DFT results

| crystal | space group | case | experiment | theory | remark | result |
|---|---|---|---|---|---|---|
| K₃F₂Br | Immm | - | - | SOGGA | - | computed widest DOS gap near the Fermi level E_F 4.527 eV; computed HOMO-LUMO energy gap ΔE_HL 4.527 eV |
| Ba₂GaNbO₆ | P4/mmm | neutral oxygen vacancy (V_O) (next to 2 Ga), 30-atom cell, chemical potentials of the pure elements | - | DFT-PBEsol | - | defect formation energy 4.3 eV |
| Ca3Pd8Au | R3m | Zn substituting for Au, 1 in 4 | - | PET-OMat-S (machine-learned potential) | - | substitution energy -0.2 eV |
| Ca2Rh3Zn | R-3m | neutral Zn vacancy, 24-atom cell | - | BEEF-vdW | - | electronic DOS in a window of about ±0.4 eV centered on the Fermi energy 0.957 states/eV per atom |
| Sr₂AuZn₄Al₃ | P4̄m2 | neutral strontium vacancy (V_Sr), 40 atoms per supercell | - | WC | - | electronic DOS in a window of about ±0.4 eV centered on the Fermi energy 0.417 states/eV per atom |
| Sr₂RuZnO₆ | C2/m | zinc-site aluminum (Al_Zn), substituted fraction x = 1/4 | - | r2SCAN+D3(BJ) | - | electronic DOS in a window of about ±0.4 eV centered on the Fermi energy 0.291 states/eV per atom; degree of spin polarisation around E_F 95.35 %; total spin magnetic moment of the cell 9 Bohr magnetons; largest on-site spin moment 1.347 Bohr magnetons |
| W₃Mo₂S₇Se₃ | Cm | sulfur-site phosphorus (P_S) (site 5 of 7), substituted fraction x = 1/14 | - | r2SCAN+D3(BJ)-ATM | - | substitution energy 1.9 eV |
| Ba6IrPtAu2 | R3 | neutral Pt interstitial, 30-atom cell, from the pure elements | - | PET-OMAD-S (machine-learned potential) | - | defect formation energy -0.9 eV |
| HfTaS₂Se₂ | C2/m | 2D slab, 1L | - | r2SCAN+D3(BJ) | - | electronic DOS in a window of about ±0.2 eV centered on the Fermi energy 0.386 states/eV per atom |
| NbMo₂SSe₅ | - | neutral niobium-on-molybdenum antisite (Nb_Mo) (next to 6 Se) in a sheet, 27 atoms per supercell | - | DFT-r2SCAN | - | out-of-plane distance between the outermost atoms 3.433 angstrom; avg. 1NN radial relaxation around the defect (+ outward, − inward) 0.045 angstrom; maximum host-atom displacement 0.084 angstrom |
| BaIn₆Al₂ | P4/mmm | - | - | rev-vdW-DF2 | doubtful: it includes the strain energy of another functional's geometry | heat of formation -0.1 eV per atom |
| Ti₂BN | Cmcm | neutral nitrogen vacancy (V_N), 32-atom cell, chemical potentials of the pure elements | - | DFT-HSE06 | doubtful: it includes the strain energy of another functional's geometry | defect formation energy 3.6 eV |
| NbWSiC₃ | Cm | - | - | DFT-r2SCAN | - | lattice constant a 5.518 angstrom; b-axis length 3.185 angstrom; lattice parameter c 8.480 angstrom; density 7.597 g/cm3; mean nearest-neighbor separation 1.979 angstrom; mean Nb–neighbor distance (4 nearest neighbors) 2.065 angstrom |
| Mo3IrPt2 | P2/m | - | - | DFT-PBEsol | - | computed VBM–CBM gap 0.0 eV |
| ZnSe | P42/mnm | - | ZnSe (F-43m): formation enthalpy = -0.8447 eV/atom (298 K) | AM05 | doubtful: it includes the strain energy of another functional's geometry | heat of formation -0.6 eV per atom |
| LaY5As3P3 | Cm | - | - | BEEF-vdW | doubtful: it includes the strain energy of another functional's geometry | heat of formation -1.6 eV per atom |